## tetragonal MgF2
r2SCAN+rVV10 results
cohesive energy: 5.07 eV per atom
experiment: cohesive energy = 4.91 eV per atom (heats of formation)